{"compound": "bismuth tantalate (BiTaO4)", "space_group": "I4_1/a, #88", "method": "r2SCANh", "formation energy from the elements [eV/atom]": -2.34}
{"compound": "Cu2CdHfTe4", "space_group": "Pma2, #28", "method": "HSEsol", "calculated direct gap E_g^dir [eV]": 2.29, "mass per unit volume [g cm⁻³]": 6.59}
{"compound": "La5Sm3Mg2Cu2", "space_group": "F-43m, #216", "method": "r2SCAN", "mean atomic volume [Å³ per atom]": 30.7}
{"compound": "AgFeOF2", "space_group": "P6_3/mmc, #194", "method": "r2SCAN+U", "formation energy from the elements [eV/atom]": -1.70}
{"compound": "Sr3MnFeO7", "space_group": "I4mm", "method": "r2SCAN+U", "mass per unit volume [g cm⁻³]": 5.46, "energy relative to competing phases [meV per atom]": 12, "DOS at E_F [per eV per atom]": 0.08}
{"compound": "CsCrP2S7", "space_group": "C2, #5", "method": "PBE", "max. atomic moment [μ_B]": 2.60, "magnetization [T]": 0.00, "lowest energy among non-FM spin configurations, referenced to FM [meV per magnetic atom]": -10}
{"compound": "Cs3Hg2Cl7", "space_group": "Amm2, #38", "method": "HSE06", "formation energy from the elements [eV/atom]": -1.43}
{"compound": "TlMnHI2", "space_group": "P4/mmm", "method": "r2SCAN+U+rVV10", "total magnetic moment per atom [Bohr magnetons per atom]": 0.00}
{"compound": "Ba5Ge2Bi", "space_group": "I4/mcm, #140", "method": "r2SCAN", "max. atomic moment [μ_B]": 0.05, "magnetization [T]": 0.04, "magnitude of the spin polarisation P at the Fermi energy [%]": 58, "lowest energy among non-FM spin configurations, referenced to FM [meV per magnetic atom]": 35}
{"compound": "LuMgBC2", "space_group": "R3m, #160", "method": "r2SCAN", "elastic shear modulus [GPa]": 21, "Young's modulus [GPa]": 60}
{"compound": "Rb2LiMoCl6", "space_group": "P-6m2, #187", "method": "r2SCAN", "mean atomic volume [Å³ per atom]": 26.4}
{"compound": "Na6BiH2Br", "space_group": "Fm-3m, #225", "method": "r2SCAN+rVV10", "total magnetic moment per atom [Bohr magnetons per atom]": 0.00}
{"compound": "CaIr2P2", "space_group": "P3_221, #154", "method": "PBE", "total magnetic moment per atom [Bohr magnetons per atom]": 0.00}
{"compound": "CoRhZn2", "space_group": "Fm-3m, #225", "method": "PBEsol", "max. atomic moment [μ_B]": 1.00, "magnetization [T]": 0.00, "magnitude of the spin polarisation P at the Fermi energy [%]": 0.0, "lowest energy among non-FM spin configurations, referenced to FM [meV per magnetic atom]": -6}
{"compound": "LiHSe", "space_group": "P61", "method": "PBE", "mean atomic volume [Å³ per atom]": 23.3}
{"compound": "titanium difluoride (TiF2)", "space_group": "P4_2/mnm, #136", "method": "r2SCAN+U", "mass per unit volume [g cm⁻³]": 3.56, "expt.": "TiF2 (phase not stated): density = 3.79 g/cm³ (powder, 298 K)"}